Calculated properties

HfSn₃S₄Se₄ (Pm), 2D sheet, 1 ML; PBE+D3(BJ); mean nearest-neighbour distance 2.619 Å; vertical height h between the lowest and highest atoms 3.344 Å; unit-cell parameter a 3.727 Å; b-axis length 12.95 Å